1. theta-aluminium oxide, complex of an interstitial H atom and N replacing O (H_i–N_O), in its lowest form at each charge: r²SCAN (remark: not checked against measurements) V_rel (q = 0) 3.8 Å^3, rate of change of formation energy with (001) in-plane biaxial tensile strain at charge 0 -81 meV/%, strain derivative of the defect formation energy under uniaxial tension along [100], charge state 0 -39 meV/%
2. monoclinic hafnium dioxide in P21/c, #14, complex of Sn replacing Hf and La replacing Hf (Sn_Hf–La_Hf), in its lowest form at each charge: HSE06 (remark: the pair may not be bound; not checked against measurements) relaxation volume in charge state -3 with the Fermi level at the valence band maximum 32.7 Å^3, relaxation volume of the defect with charge -3, electron chemical potential at the CBM 32.5 Å^3, gradient of formation energy against tensile biaxial strain, (001) plane, charge -3, p-type limit (EF at VBM) -467 meV/%, dE_f/dε (uniaxial stress ∥ [100], tensile ε > 0, q = -3, EF = E_VBM) -286 meV/%
3. Si (elemental silicon), complex of substitutional Zn and substitutional Sn (Zn_Si–Sn_Si), in its lowest form at each charge: r²SCAN relaxation volume in charge state -1 with the Fermi level at the valence band maximum 12.4 Å^3, relaxation volume of the defect with charge -1, electron chemical potential at the CBM 15.2 Å^3, gradient of formation energy against tensile biaxial strain, (001) plane, charge -1, p-type limit (EF at VBM) -95 meV/%, lowest slope of formation energy vs. tensile strain among defect orientations, uniaxial stress along [110], charge -1, Fermi level at the valence band maximum -75 meV/%, maximum strain derivative of the defect formation energy over orientations, uniaxial tension along [110], charge state -1, Fermi level at the VBM -14 meV/%
4. 4H-SiC in P63mc, Ga on Si's site next to interstitial H, in its lowest form at each charge: r²SCAN (remark: not checked against measurements) V_rel (q = 0) 7.6 Å^3, rate of change of formation energy with (001) in-plane biaxial tensile strain at charge 0 -188 meV/%, lowest slope of formation energy vs. tensile strain among defect orientations, uniaxial stress along [100], charge 0 -110 meV/%, rate of change of the formation energy with uniaxial-stress tensile strain along [100], q = 0, highest value over orientations -51 meV/%
5. zinc-blende GaAs in F-43m, As on Ga's site next to B on Ga's site, in its lowest form at each charge: r²SCAN relaxation volume in charge state +1 with the Fermi level at the valence band maximum -12.8 Å^3, relaxation volume of the defect with charge +1, electron chemical potential at the CBM 5.0 Å^3, lowest (most negative or least positive) strain derivative of the formation energy among defect orientations, (001) biaxial tension, charge state +1, Fermi level at the valence band maximum 47 meV/%, (dE_f/dε_∥)_max over orientations, (001) biaxial strain, tension positive, q = +1, EF = E_VBM 76 meV/%, lowest slope of formation energy vs. tensile strain among defect orientations, uniaxial stress along [110], charge +1, Fermi level at the valence band maximum -8 meV/%, maximum strain derivative of the defect formation energy over orientations, uniaxial tension along [110], charge state +1, Fermi level at the VBM 53 meV/%